First-principles data

| Formula | Space group | Case | Method | IP [eV] |
|---|---|---|---|---|
| orthorhombic Gd2HfO5(100) slab | Cmcm | top layer Gd2HfO5, then Gd2HfO5, from the bulk band edges | DFT-HSE06 | 6.11 |
| orthorhombic Ag2SiS3(100) slab | Cmc21 | top layer AgS, then SiS, from the bulk band edges | DFT-r2SCAN | 5.80 |
| monoclinic Cu2ZnSiTe3S(010) slab | Cm | top layer Te, then Cu, from the bulk band edges | DFT-HSE06 | 5.43 |
| tetragonal Sr5Bi2O2(001) slab | P4/mmm | top layer half a plane of Bi, then 2 Sr, from the bulk band edges | DFT-HSE06 | 5.52 |
| α-LaS2(10-1) slab | - | top layer La, then S, from the bulk band edges | DFT-HSE06 | 4.96 |
| monoclinic In2Se3(010) slab | Cc | top layer In, then Se, from the bulk band edges | DFT-HSE06 | 6.70 |
| monoclinic ZrSe3(10-1) slab | P21/m | top layer half a plane of Se, then Zr, half a plane of Se and Se, from the bulk band edges | DFT-HSE06 | 5.46 |
| triclinic ordered Ge0.0625Si0.9375(131) slab | P-1 | top layer GeSi15, then GeSi15, from the bulk band edges | DFT-HSE06 | 5.25 |